Simulation summary

zinc-blende CdTe (F4̄3m), complex of Cl at the Te position and In at the Cd position, in the q = 0 charge state
functional: r2SCAN
remark: such values missed their lab check, which had only other elements
initial-state Cd 3d binding-energy shift from the perfect crystal (mean over 3 atoms 3.1 Å from the defect's centre): 0.18 eV
initial-state Te 3d binding-energy shift from the perfect crystal (mean over 3 atoms 4.4 Å from the defect's centre): -0.24 eV
initial-state Te 3d binding-energy shift from the perfect crystal (mean over 3 atoms 4.6 Å from the defect's centre): 0.10 eV
initial-state Te 3d binding-energy shift from the perfect crystal (mean over 3 atoms 5.1 Å from the defect's centre): 0.05 eV
initial-state Cd 3d binding-energy shift from the perfect crystal (mean over 3 atoms 5.8 Å from the defect's centre): 0.04 eV